Simulation summary

Formula	Symmetry	Case	Functional	Remark	Result
amorphous Al2O3 with 7.2 OH per nm²	-	O atom (bonded to C and Si; accepting an H bond from N, accepting an H bond from O) of intact adsorbed (3-aminopropyl)triethoxysilane, coverage 0.45 per nm²	r2SCAN ΔSCF on r2SCAN+rVV10 geometries	not checked against measurements; one small patch, and a learned potential made the glass; the surface is metastable, as it has a lower form	core-level O 1s binding-energy shift (relative to O bonded to C and Si in gaseous APTES) 0.35 eV; initial-state part of the O 1s shift (relative to O bonded to C and Si in gaseous APTES) 1.19 eV; final-state (screening) part of the O 1s shift (relative to O bonded to C and Si in gaseous APTES) -0.84 eV
threefold-coordinated C adatom atop a second-layer C, bonded to three Si and carrying a dangling bond, near the SiO2/4H-SiC interface on the polar faces	-	0.5 Å into the amorphous SiO2 from interface 1, the Si face, (0001), of 4H-SiC against SiO2, total charge +1, reaction: among the atoms of C-H + H in a bond of the channel, a step that breaks C-H, Si-C and Si-H and forms C-Si and C-H	DFT (r2SCAN)	one path at one site in one model; the same calculation in HSE06 missed its lab check	initial-state total energy relative to the neutral dangling bond plus H2 in the gas phase plus a hole at the 4H-SiC valence-band top -1.50 eV; E_final relative to the neutral dangling bond, an isolated gas-phase H2 molecule and a hole at the 4H-SiC VBM -4.06 eV
heavily Be-doped ZnO (P6₃mc) at a doping level of 5.9×10²⁰ cm⁻³ (1.39% of Zn replaced)	-	periodic array of neutral dopants, at the undoped r2SCAN lattice, no spin-orbit coupling	LAK on r2SCAN geometries	not checked against measurements	doped-to-undoped conduction band velocity ratio at the filling level for one electron per dopant, corrected for supercell band folding 0.99; spectral weight of the unfolded conduction band at the level corresponding to one electron per dopant 99 %; relative Be weight in conduction-band states at the one-electron-per-dopant filling level 0.2 %; replaced-atom character of the undoped conduction band at the energy corresponding to a filling of one electron per dopant 0.7 %
cubic O3Sc2	Ia-3, No. 206	nearest-neighbor Al_Sc–N_O pair, in its lowest form at each charge	hybrid DFT (HSE06)	not checked against measurements	relaxation volume of the defect with charge 0 -5.8 Å^3
amorphous multicomponent oxide with In, Ga and Zn cations in a mole ratio of 1:3:6	-	O atom (bonded to 2 Ga and 1 Zn; 2.91 Å from the defect) at an O vacancy holding one H (charge -1; as H on metal; the missing O was bonded to 1 Ga and 3 Zn; nearest metals Zn at 1.5 Å, Ga at 1.7 Å, Zn at 2.0 Å, Zn at 2.3 Å and Ga at 3.5 Å)	LAK on r2SCAN geometries	such values missed their lab check; a learned potential made the glass; metals trap two of the electrons, and in HSE06 such forms are almost never as stable as charge +1	C_Q (e²qQ/h) of ¹⁷O 5.57 MHz
amorphous In-Zn oxide (In:Zn = 1:1)	-	Zn atom (bonded to 4 O; 2.29 Å from the defect) at an O vacancy (charge 0; the missing O was bonded to 2 In and 2 Zn; nearest metals Zn at 1.7 Å, In at 1.8 Å, In at 2.1 Å, Zn at 2.3 Å and Zn at 3.0 Å)	DFT (r2SCAN)	not checked against measurements; a learned potential made the glass; with the core hole its sign may differ	initial-state ΔBE(Zn 1s) vs. the Zn mean in the defect-free film 0.58 eV; initial-state Zn 1s core-level shift (CLS) from the same atom's binding energy in the pristine structure 0.18 eV
amorphous In-Ga-O with In:Ga = 1:5	-	O atom (neighbours Ga at 1.84 Å (which has 5 O), Ga at 1.88 Å (4 O), Ga at 2.05 Å (4 O); 2.45 Å from the defect) at an O vacancy with one H 2.2 Å away (charge -1; as H on metal; the missing O was bonded to 3 Ga; the metals nearest to the vacant site are Ga at 1.5 Å, Ga at 1.6 Å, Ga at 2.2 Å, In at 3.2 Å and Ga at 3.4 Å)	DFT (r2SCAN)	such values missed their lab check; a learned potential made the glass; metals trap two of the electrons, and in HSE06 such forms are almost never as stable as charge +1	C_Q (e²qQ/h) of ¹⁷O 5.96 MHz; EFG asymmetry parameter η 0.64
beta-Ga2O3	-	point defect Fe_Ga, charge -1, spin 2, on the Ga site with 6 O at a mean 2.00 Å, about Cs symmetry, nucleus: Ga with 6 O at 1.89 to 2.11 Å, 3.04 Å from the atom with the most spin, mean of 2 alike	r2SCAN on HSE06 geometries	rough, as it's sensitive to the k-mesh; the isotropic part lacks core polarization; in a test radical the isotropic part was over 25% off the all-electron value	gallium-69 contact hyperfine constant -25.6 MHz; dipolar hyperfine coupling T(⁶⁹Ga) (A∥ = A_iso + 2T) 0.59 MHz
Ni2Si	Pnma, No. 62	point defect Na_Si	RPBE on r2SCAN geometries	not checked against measurements	solution energy of Na relative to bulk Na and bulk Si 2.94 eV
sinoite (N2OSi2)	-	point defect F_O, net spin 0 μB at charge +1 and 1 μB at charge 0	HISS	one charge is never the lowest (negative U); this method missed its lab check	charge-state transition level (+1/0) referenced to the VBM 5.03 eV; charge-state transition level (+1/0) under the CBM 2.40 eV
RuTi	Pm-3m	Ir migration by the vacancy mechanism, on Ru's site, paired with a vacancy of Ru	DFT (r2SCAN)	-	net Bader charge of the Ir atom in the transition state -1.31 e; μ(Ir) at the transition state 0.06 μB; relaxation volume ΔV_rel at the transition state 0.7 Å^3; shortest Ir-Ti interatomic distance at the saddle point 2.42 angstrom; shortest Ir-Ru interatomic distance at the saddle point 2.69 angstrom
2H-WSe2 (space group P63/mmc) with P replacing 1% of the Se atoms (3.2×10²⁰ cm⁻³)	-	bulk layered crystal, periodic array of neutral dopants, at the undoped r2SCAN+rVV10 lattice, no spin-orbit coupling	LAK on r2SCAN+rVV10 geometries	the same calculation in HSE06 missed its lab check	calculated host band gap change from the same number of free holes alone (jellium countercharge, no dopant atoms) 0.001 eV
uncovered TiN(100) substrate	-	one impact of a neutral 50 eV Ar atom, incident along the normal, aimed at a point 0.1 Å from the middle of the widest gap between the top atoms, on a line that passes 1.40 Å from N at the top and 1.58 Å from N at the top, slab at 0 K, at the moment of the greatest force on the projectile	r2SCAN+rVV10 on r2SCAN geometries	not checked against measurements; one trajectory, not a mean	potential energy referenced to the undisturbed surface and a distant projectile 20.61 eV
rutile GeO2	P42/mnm, No. 136	nearest-neighbor Sb_Ge–V_Ge pair, in its lowest form at each charge	DD-r2SCAN	not checked against measurements	relaxation volume (charge state -3, electron reservoir at the VBM) 13.1 Å^3; relaxation volume in charge state -3 with the Fermi level at the conduction band minimum -12.0 Å^3; dΔE_f/dε for (001) in-plane biaxial strain (positive in tension), q = -3, εF = 0 at the VBM -390 meV/%; rate of change of formation energy with axial tensile strain, stress applied along [100] only, charge -3, electron chemical potential at the valence band maximum -102 meV/%
Br-doped 2H-WSe2 (P63/mmc, 6.25% of Se sites substituted, 2.0×10²¹ cm⁻³)	-	bulk layered crystal, periodic array of neutral dopants, at the undoped r2SCAN+rVV10 lattice, no spin-orbit coupling	LAK on r2SCAN+rVV10 geometries	the same calculation in HSE06 missed its lab check; the sampled k-points may miss some valleys	optical mass of the pristine host at the same free-electron density with compensating jellium 0.628 m0; unscreened Drude plasma energy with the dopants replaced by jellium at the same free-electron density 2.10 eV
zinc blende Si0.5Ge0.5	-	substitutional vanadium on the Si site, an ordered alloy, charge -1, spin 1, about Td symmetry, nucleus: Si with 4 Ge at 2.39 to 2.41 Å, 3.94 Å from the atom with the most spin, mean of 12 alike	r2SCAN on HSE06 geometries	-	local spin population from Voronoi analysis 0.003 electrons
adsorbed magnesocene on an adsorbate-free W(110) surface	-	coverage 0.88 per nm², intact	vdW-DF2	partly dissociated, with a bond stretched by over 18%	shortest interfacial Mg-W bond, adsorbate Mg to substrate W 2.83 angstrom
a-Si3N4 (NH2 areal density = 4.3 nm⁻², NH areal density = 4.3 nm⁻²)	-	etch step (*N)3Si(NH2) + HCl(g) → (*N)3SiCl + NH3(g) (HCl replacing NH2), at the Si that starts bonded to N at 1.72, N at 1.75, N at 1.77 and N at 1.77 Å, whose 1.72 Å bond breaks, 1.16 nm² cell	rev-vdW-DF2//r2SCAN+rVV10	not checked against measurements; a proton is already shared or passed in the adsorbed state; one patch of a glass that a learned potential made; one site of one small amorphous model; the surface is metastable, as it has a lower form	adsorption energy ΔE_ads of the unreacted species (more negative = more strongly bound) -1.30 eV
gaseous isoprene	-	name: 2-methyl-1,3-butadiene	G0W0@ωB97X-D3(BJ)//ωB97X-D3(BJ)	-	negative of the energy of occupied level 1 relative to vacuum, counted from the highest, degenerate levels grouped 9.0 eV; negative of the energy of occupied level 2 relative to vacuum, counted from the highest, degenerate levels grouped 11.2 eV; negative of the energy of occupied level 3 relative to vacuum, counted from the highest, degenerate levels grouped 12.2 eV; negative of the energy of occupied level 4 relative to vacuum, counted from the highest, degenerate levels grouped 13.3 eV; negative of the energy of occupied level 5 relative to vacuum, counted from the highest, degenerate levels grouped 13.7 eV; negative of the energy of occupied level 6 relative to vacuum, counted from the highest, degenerate levels grouped 14.1 eV
diamond (C)	-	point defect S_C, charge +1, spin 1/2, about C3v symmetry, nucleus: C with 4 C at 1.53 to 1.56 Å, 2.45 Å from the atom with the most spin, mean of 3 alike	PBEsol on HSE06 geometries	-	¹³C Fermi contact term a 40.5 MHz; ¹³C anisotropic hyperfine parameter b (A∥ = a + 2b) 0.99 MHz; local spin population from Voronoi analysis 0.027 electrons
3C-CSi	-	nearest-neighbor O_C–V_Si pair, in its lowest form at each charge	DFT (r2SCAN)	the spin is unsure; one charge would lose its carrier to a band; not checked against measurements	charge-state transition level (0/−1) referenced to the VBM 1.81 eV; pressure coefficient of the (0/-1) transition level relative to the valence band maximum 2 meV/GPa; pressure dependence of the (0/-1) level depth below EC, d(EC − ET)/dP -5 meV/GPa
reaction [Hg(C3H3O4)(H2O)4]⁺ ⇌ [Hg(C3H3O4)(OH)(H2O)2] + H2O + H⁺ in aqueous solution	-	ligand, in any protonation state: malonate	DLPNO-CCSD(T)/CBS//B3LYP-D4 plus ωB97M-V/SMD solvation with no outer waters and a literature proton hydration energy	the same calculation in ωB97M-V/SMD missed its lab check; the method's mean absolute error on like measurements is 4.4 log units	negative base-10 logarithm of the acid dissociation constant at 25 °C -3.7
amorphous Ga-Zn-O with Ga:Zn = 1:1	-	Zn atom (with a share of the trapped electrons; neighbours O at 1.91 and 1.99 Å; nearest metal Ga at 2.35 Å; 4.66 Å from the defect) at interstitial H (charge -1; as a hydroxyl; nearest metals Ga at 2.5 Å, Zn at 2.6 Å, Zn at 2.7 Å, Ga at 2.7 Å and Ga at 3.6 Å)	DFT (r2SCAN)	not checked against measurements; a learned potential made the glass; metals trap two of the electrons; includes a lasting rearrangement of the glass; without the cell's charged background, about 0.2 eV higher per unit of positive charge; with the core hole its sign may differ	initial-state ΔBE(Zn 1s) vs. the Zn mean in the defect-free film 0.74 eV; initial-state Zn 1s core-level shift (CLS) from the same atom's binding energy in the pristine structure 0.63 eV
AlIr	Pm-3m, No. 221	He bound to the Al vacancy	r2SCAN+rVV10 on rescaled r2SCAN geometries	not checked against measurements; the real crystal is probably full of vacancies, unlike this ideal one	log₁₀(N_vac/N_host) for a trapped He fraction of 0.5 at T = 100 °C -58.4; log₁₀(N_vac/N_host) for a trapped He fraction of 0.5 at T = 400 °C -32.2; log₁₀(N_vac/N_host) for a trapped He fraction of 0.5 at T = 800 °C -20.0
the reaction Al(N(CH3)2)Cl2* → Al(N(CH3)2)Cl* + Cl* on Al-terminated Ni2Al3(10-11)	-	-	optB88-vdW//rev-vdW-DF2	the same calculation in rev-vdW-DF2 missed its lab check	barrier height from the adsorbed reactant to the transition state 0.35 eV; apparent activation energy relative to the gas-phase reactant -2.64 eV
a Ge dangling bond (backed by two Si and one Ge) near the interface of SiO2 on relaxed Si0.5Ge0.5(001)	-	1.4 Å into the Si0.5Ge0.5 from interface 1, total charge 0, reaction: Ge• + HF → Ge-F + H	DFT (r2SCAN)	one path at one site in one model; the released atom ends up bonded, not free; only H's modes are counted; not checked against measurements	zero-point energy contribution to the forward reaction barrier for hydrogen (¹H) -0.199 eV; zero-point energy contribution to the forward reaction barrier for deuterium -0.141 eV; zero-point vibrational energy correction to the reverse activation barrier, ordinary hydrogen (¹H) -0.106 eV; zero-point correction to the reverse barrier with deuterium -0.075 eV; reaction-energy shift from zero-point motion for ¹H -0.092 eV; ZPE correction to ΔE_rxn with D in place of H -0.065 eV
a free-standing (011) film of 8 cation layers cut from polar orthorhombic (Pca21) ZrO2	-	polar axis c, with 1 × (F⁻ added on the positive face and O replaced by F on the negative face) per 38 Å² cell	r2SCAN+rVV10	not checked against measurements; the bare film is only metastable	reaction energy per pair of surface charges added to the bare film, consuming HF and releasing H2O (negative = favorable) -3.853 eV; ionization potential change ΔI compared with the bare slab (bulk valence band top to vacuum level, both faces averaged) 1.32 eV
ZB AsGa	-	point defect Ba_Ga, charge -1, Ba relaxed off the site	PBEsol (partly with r2SCAN force constants) + T-matrix	not checked against measurements; the defect's scattering is probably a little low; a charged defect's resonance can depend on the cell's size; from a small supercell, whose images affect the defect strongly; rough, as an atom is too loosely held to be harmonic	f_res,min from the phonon scattering phase shifts, sharp or broad resonance 0.46 THz
MoCp2Cl2 adsorbed on Mo(110) precovered with 24.0 B per nm²	-	1.75 nm² cell	RPBE//rev-vdW-DF2	the same calculation in rev-vdW-DF2 missed its lab check on clean surfaces; the search may have missed a lower arrangement of the layer	Ead (negative = bound) -0.65 eV
the reaction CH3CH(CH3)OH* → CH3CH(CH3)O* + H* on Ru(0001) precovered with 1.3 PhEt per nm²	-	1.59 nm² cell, PhEt: ethylbenzene	harmonic transition-state theory on optB88-vdW//rev-vdW-DF2	the same calculation in rev-vdW-DF2 missed its lab check on clean surfaces' barriers; may be too fast, as any rise to the separated fragments isn't counted	log10 k_fwd (s⁻¹) at 200 °C 8.2; log10 k_fwd (s⁻¹) at 300 °C 9.0; log10 k_fwd (s⁻¹) at 400 °C 9.6
wurtzite CdS	P63mc, No. 186	point defect Er_Cd, with the pure elements as reservoirs	rev-vdW-DF2 with HSE06 band edges	the guest's 4f shell is frozen; not checked against measurements	formation energy with the Fermi level at midgap -3.03 eV; energetically most favorable charge state, Fermi level halfway between VBM and CBM 1 e
AlSc	Pm-3m, No. 221	Ni diffusion by exchange with a vacancy, on Al's site, paired with a vacancy of Al	PBEsol on r2SCAN geometries	not checked against measurements; the whole cell distorts, so it may depend on the cell's size; activation energies built on it missed their lab check	migration barrier in all three dimensions 2.36 eV; E_saddle,max (solute hops) − E_min (solute–vacancy pair) 2.36 eV